Simulation summary

We ran DFT-r2SCAN on Ir2AgGa2 (P4/mbm) and found that its average net Bader charge per Ir atom is -0.83 e, its average net Bader charge per Ag atom is 0.16 e and its average net Bader charge per Ga atom is 0.74 e.

We ran DFT-r2SCAN on K7PbBi2B15O30 (R32) and found that its average net Bader charge per K atom is 0.89 e, its average net Bader charge per Pb atom is 1.50 e, its average net Bader charge per Bi atom is 2.08 e, its average net Bader charge per B atom is 2.41 e and its average net Bader charge per O atom is -1.60 e.

We ran DFT-r2SCAN on Fe2VSn (Fm-3m) and found that its average net Bader charge per Fe atom is -0.34 e, its average net Bader charge per V atom is 0.84 e and its average net Bader charge per Sn atom is -0.17 e.

We ran DFT-r2SCAN on Ni2InAs (Pbcm) and found that its average net Bader charge per Ni atom is -0.12 e, its average net Bader charge per In atom is 0.46 e and its average net Bader charge per As atom is -0.22 e.

We ran r²SCAN+U on Ac2ZnCrO6 (P4/mmm) and found that its average net Bader charge per Zn atom is 1.37 e, its average net Bader charge per Cr atom is 2.06 e, its average net Bader charge per Ac atom is 2.29 e and its average net Bader charge per O atom is -1.34 e.

We ran DFT-r2SCAN on double perovskite Ba2MgWO6 (Fm-3m) and found that its average net Bader charge per Ba atom is 1.59 e, its average net Bader charge per Mg atom is 1.77 e, its average net Bader charge per W atom is 3.10 e and its average net Bader charge per O atom is -1.34 e.

We ran r²SCAN+U on SrCo(CO3)2 (P-1) and found that its average net Bader charge per Sr atom is 1.71 e, its average net Bader charge per Co atom is 1.51 e, its average net Bader charge per C atom is 2.36 e and its average net Bader charge per O atom is -1.32 e.

When HfZrTiNi2Pd2As4 (Pm) is calculated with DFT-r2SCAN, the average net Bader charge per Hf atom is 1.73 e, the average net Bader charge per Zr atom is 1.60 e, the average net Bader charge per Ti atom is 1.45 e, the average net Bader charge per Ni atom is -0.15 e, the average net Bader charge per Pd atom is -0.48 e and the average net Bader charge per As atom is -0.88 e.

When RbAg5Cl8 (P-1) is calculated with r²SCAN+rVV10, the average net Bader charge per Rb atom is 0.88 e, the average net Bader charge per Ag atom is 0.71 e and the average net Bader charge per Cl atom is -0.56 e.

When ScZrZn17 (R3m) is calculated with DFT-r2SCAN, the average net Bader charge per Sc atom is 1.53 e, the average net Bader charge per Zr atom is 1.45 e and the average net Bader charge per Zn atom is -0.17 e.

When Sc5Pd6Zn (Immm) is calculated with DFT-r2SCAN, the average net Bader charge per Sc atom is 1.61 e, the average net Bader charge per Pd atom is -1.37 e and the average net Bader charge per Zn atom is 0.17 e.

We ran DFT-r2SCAN on SrMgPdSn2 (P4/nmm) and found that its average net Bader charge per Sr atom is 1.41 e, its average net Bader charge per Mg atom is 1.42 e, its average net Bader charge per Pd atom is -0.97 e and its average net Bader charge per Sn atom is -0.93 e.

We ran DFT-r2SCAN on MgNi6ZnN2 (Fm-3m) and found that its average net Bader charge per Mg atom is 1.58 e, its average net Bader charge per Ni atom is 0.11 e, its average net Bader charge per Zn atom is 0.28 e and its average net Bader charge per N atom is -1.26 e.

When LiAg2LaCl6 (R3) is calculated with r²SCAN+rVV10, the average net Bader charge per Li atom is 0.92 e, the average net Bader charge per Ag atom is 0.61 e, the average net Bader charge per La atom is 2.12 e and the average net Bader charge per Cl atom is -0.71 e.

When MgNiBr4 (R-3m) is calculated with r²SCAN+U+rVV10, the average net Bader charge per Mg atom is 1.71 e, the average net Bader charge per Ni atom is 1.02 e and the average net Bader charge per Br atom is -0.68 e.

When BiFeOTe2 (P1) is calculated with DFT-r2SCAN, the average net Bader charge per Bi atom is 1.40 e, the average net Bader charge per Fe atom is 0.91 e, the average net Bader charge per O atom is -1.24 e and the average net Bader charge per Te atom is -0.54 e.

We ran DFT-r2SCAN on Zr5Ge3 (P63/mcm) and found that its average net Bader charge per Zr atom is 1.13 e and its average net Bader charge per Ge atom is -1.89 e.

We ran r²SCAN+rVV10 on LiBiSnCl6 (P-31c) and found that its average net Bader charge per Li atom is 0.91 e, its average net Bader charge per Bi atom is 1.76 e, its average net Bader charge per Sn atom is 1.40 e and its average net Bader charge per Cl atom is -0.68 e.

When C8H12N2O3 (P-1) is calculated with r²SCAN+rVV10, the average net Bader charge per C atom is 0.34 e, the average net Bader charge per H atom is 0.21 e, the average net Bader charge per O atom is -1.06 e and the average net Bader charge per N atom is -1.02 e.

When MgPd4Ga3 (R3) is calculated with DFT-r2SCAN, the average net Bader charge per Mg atom is 1.61 e, the average net Bader charge per Pd atom is -0.74 e and the average net Bader charge per Ga atom is 0.45 e.

When La2FeAgC (P4/mmm) is calculated with DFT-r2SCAN, the average net Bader charge per La atom is 1.45 e, the average net Bader charge per Fe atom is 0.00 e, the average net Bader charge per Ag atom is -1.17 e and the average net Bader charge per C atom is -1.72 e.

We ran DFT-r2SCAN on Sc5IrCu4 (P4/mmm) and found that its average net Bader charge per Sc atom is 1.53 e, its average net Bader charge per Ir atom is -1.89 e and its average net Bader charge per Cu atom is -1.44 e.

When Ca2Ag4In5 (Immm) is calculated with DFT-r2SCAN, the average net Bader charge per Ca atom is 1.39 e, the average net Bader charge per Ag atom is -0.56 e and the average net Bader charge per In atom is -0.11 e.

When ScAu5Zn4 (P4/mmm) is calculated with DFT-r2SCAN, the average net Bader charge per Sc atom is 1.66 e, the average net Bader charge per Au atom is -0.81 e and the average net Bader charge per Zn atom is 0.60 e.

We ran r²SCAN+rVV10 on Sn(BF4)2 (C2/m) and found that its average net Bader charge per Sn atom is 1.76 e, its average net Bader charge per B atom is 2.52 e and its average net Bader charge per F atom is -0.85 e.

When AuNb4P2S20 (C2/c) is calculated with r²SCAN+rVV10, the average net Bader charge per Au atom is 0.17 e, the average net Bader charge per Nb atom is 1.78 e, the average net Bader charge per P atom is 1.65 e and the average net Bader charge per S atom is -0.53 e.

We ran DFT-r2SCAN on ZrCu3Zn (P21/m) and found that its average net Bader charge per Zr atom is 1.58 e, its average net Bader charge per Cu atom is -0.53 e and its average net Bader charge per Zn atom is -0.01 e.

When PdGa2 (Cmce) is calculated with DFT-r2SCAN, the average net Bader charge per Pd atom is -0.84 e and the average net Bader charge per Ga atom is 0.42 e.

We ran DFT-r2SCAN on La3Ag7Si4 (C2/m) and found that its average net Bader charge per La atom is 1.55 e, its average net Bader charge per Ag atom is -0.36 e and its average net Bader charge per Si atom is -0.54 e.

We ran r²SCAN+rVV10 on Tl2PbCeSe4 (P2/m) and found that its average net Bader charge per Tl atom is 0.56 e, its average net Bader charge per Pb atom is 0.94 e, its average net Bader charge per Ce atom is 1.82 e and its average net Bader charge per Se atom is -0.97 e.

We ran DFT-r2SCAN on TiVW2 (Immm) and found that its average net Bader charge per Ti atom is 1.16 e, its average net Bader charge per V atom is 0.47 e and its average net Bader charge per W atom is -0.82 e.

We ran DFT-r2SCAN on Pd20Sb7 (R-3) and found that its average net Bader charge per Pd atom is -0.22 e and its average net Bader charge per Sb atom is 0.62 e.